Simulation summary

orthorhombic Ba2TiGe2O8 (barium titanium germanate) [Cmm2]; r2SCAN+D3; ΔH_f -2.7 eV atom⁻¹